DFT results

When an O atom (neighbours Zn at 2.02 Å (which has 4 O), Zn at 2.04 Å (4 O), In at 2.09 Å (5 O), In at 2.16 Å (6 O)) in amorphous In-Zn mixed oxide with a molar In-to-Zn ratio of 1:2 (sample 1, generated by quenching, no defect introduced, smeared by 1 eV, energy axis anchored to the peak position measured for ZnO) is calculated with LAK with a full core hole on r2SCAN geometries (remark: such values missed their lab check; a learned potential made the glass), the O K-edge XANES onset energy at σ = 0.25 Mb is 532.14 eV, the E<sub>centroid</sub> (O K-edge XAS, 528–548 eV) is 538.45 eV, the position of the 1st of 3 absorption peaks at the O K edge is 534.0 eV, the O K-edge photoabsorption peak location (no. 2 of 3) is 537.2 eV and the O K-edge absorption peak energy (3rd of 3 peaks) is 545.8 eV.

We ran r2SCAN with a full core hole on an O atom (of a hydroxyl; neighbours Ga at 1.86 Å (which has 5 O), In at 2.16 Å (5 O); H at 1.026 Å; 1.03 Å from the defect) at interstitial H (charge +1; as a hydroxyl; nearest metals In at 2.3 Å, Ga at 2.4 Å, Ga at 2.7 Å, In at 3.0 Å and In at 3.2 Å) in amorphous In-Ga oxide (In:Ga = 2:1) (1 eV broadening, energy scale calibrated to ZnO's measured peak) (remark: such values missed their lab check; a learned potential made the glass) and found that its O K-edge XANES onset energy at σ = 0.25 Mb is 533.23 eV, its E<sub>centroid</sub> (O K-edge XAS, 528–548 eV) is 539.62 eV, its position of the 1st of 2 absorption peaks at the O K edge is 535.0 eV and its O K-edge photoabsorption peak location (no. 2 of 2) is 539.3 eV.

When an O atom (neighbours Ga at 1.83 Å (which has 4 O), Ga at 1.83 Å (4 O), Zn at 2.00 Å (5 O)) in amorphous Ga-Zn mixed oxide with a molar Ga-to-Zn ratio of 1:2 (sample 4, generated by quenching, no defect introduced, smeared by 1 eV, energy axis anchored to the peak position measured for ZnO) is calculated with r2SCAN with a full core hole (remark: such values missed their lab check; a learned potential made the glass), the O K-edge XANES onset energy at σ = 0.25 Mb is 532.72 eV, the E<sub>centroid</sub> (O K-edge XAS, 528–548 eV) is 538.78 eV, the position of the 1st of 2 absorption peaks at the O K edge is 535.9 eV and the O K-edge photoabsorption peak location (no. 2 of 2) is 542.6 eV.

When an O atom (neighbours Ga at 1.89 Å (which has 4 O), In at 2.13 Å (5 O), In at 2.19 Å (6 O)) in amorphous indium gallium zinc oxide with an atomic ratio of In:Ga:Zn = 10:1:1 (sample 5, generated by quenching, no defect introduced, smeared by 1 eV, energy axis anchored to the peak position measured for ZnO) is calculated with LAK with a full core hole on r2SCAN geometries (remark: such values missed their lab check; a learned potential made the glass), the O K-edge XANES onset energy at σ = 0.25 Mb is 531.49 eV, the E<sub>centroid</sub> (O K-edge XAS, 528–548 eV) is 538.16 eV, the position of the 1st of 3 absorption peaks at the O K edge is 533.5 eV, the O K-edge photoabsorption peak location (no. 2 of 3) is 537.6 eV and the O K-edge absorption peak energy (3rd of 3 peaks) is 545.2 eV.

We ran r2SCAN with a full core hole on an O atom (neighbours Ga at 1.83 Å (which has 5 O), In at 2.07 Å (5 O), In at 2.13 Å (6 O)) in amorphous In-Ga-Zn oxide (In:Ga:Zn = 3:2:1) (defect-free, quenched sample 7, 1 eV broadening, energy scale calibrated to ZnO's measured peak) (remark: such values missed their lab check; a learned potential made the glass) and found that its O K-edge XANES onset energy at σ = 0.25 Mb is 531.67 eV, its E<sub>centroid</sub> (O K-edge XAS, 528–548 eV) is 538.61 eV, its position of the 1st of 3 absorption peaks at the O K edge is 534.4 eV, its O K-edge photoabsorption peak location (no. 2 of 3) is 537.9 eV and its O K-edge absorption peak energy (3rd of 3 peaks) is 544.4 eV.

We ran r2SCAN with half a core hole on an O atom (of a hydroxyl; neighbours Ga at 1.92 Å (which has 5 O), Zn at 2.09 Å (4 O), Zn at 2.13 Å (4 O); H at 0.979 Å; 0.98 Å from the defect) at interstitial H (charge +1; as a hydroxyl; nearest metals Zn at 2.4 Å, Zn at 2.4 Å, Zn at 2.4 Å, Ga at 2.4 Å and In at 2.7 Å) in amorphous InGaZnO<sub>4</sub> with a low mass density of 5.53 g cm⁻³ (1 eV smearing, energy calibration from the experimental ZnO peak position) (remark: such values missed their lab check; a learned potential made the glass) and found that its O K-edge XANES onset energy at σ = 0.25 Mb is 534.55 eV, its E<sub>centroid</sub> (O K-edge XAS, 528–548 eV) is 540.18 eV, its position of the 1st of 2 absorption peaks at the O K edge is 537.2 eV and its O K-edge photoabsorption peak location (no. 2 of 2) is 539.8 eV.

We ran r2SCAN with a full core hole on an O atom (neighbours Ga at 1.89 Å (which has 5 O), Zn at 2.01 Å (5 O), In at 2.07 Å (6 O), In at 2.15 Å (6 O)) in amorphous In-Ga-Zn oxide (In:Ga:Zn = 2:2:1) (defect-free, quenched sample 5, 1 eV broadening, energy scale calibrated to ZnO's measured peak) (remark: such values missed their lab check; a learned potential made the glass) and found that its O K-edge XANES onset energy at σ = 0.25 Mb is 532.40 eV, its E<sub>centroid</sub> (O K-edge XAS, 528–548 eV) is 539.01 eV, its position of the 1st of 3 absorption peaks at the O K edge is 534.3 eV, its O K-edge photoabsorption peak location (no. 2 of 3) is 539.3 eV and its O K-edge absorption peak energy (3rd of 3 peaks) is 542.4 eV.

When an O atom (of a hydroxyl; neighbours Ga at 1.89 Å (which has 4 O), Zn at 2.15 Å (4 O), Zn at 2.15 Å (5 O); H at 0.977 Å; 0.98 Å from the defect) at interstitial H (charge +1; as a hydroxyl; nearest metals Ga at 2.3 Å, Zn at 2.6 Å, Zn at 2.6 Å, Ga at 3.1 Å and Zn at 3.1 Å) in amorphous Ga-Zn mixed oxide with a molar Ga-to-Zn ratio of 2:1 (1 eV smearing, energy calibration from the experimental ZnO peak position) is calculated with r2SCAN with a full core hole (remark: such values missed their lab check; a learned potential made the glass), the O K-edge XANES onset energy at σ = 0.25 Mb is 534.25 eV, the E<sub>centroid</sub> (O K-edge XAS, 528–548 eV) is 539.28 eV, the position of the 1st of 2 absorption peaks at the O K edge is 536.4 eV and the O K-edge photoabsorption peak location (no. 2 of 2) is 543.9 eV.